DFT results

Q: What does r2SCAN meta-GGA give for Sn9C (R3m)?
A: The density is 5.684 g/cm^3, the avg. NN distance rNN is 2.652 angstrom, the a is 4.455 angstrom, the unit-cell parameter c is 55.10 angstrom and the mean first-shell distance ⟨R⟩ for the Sn site is 2.765 angstrom.

Task: estimate the GW (G₀W₀@r²SCAN) result for rhombohedral In3AlN4 (#160).
Answer: calculated energy gap 0.71 eV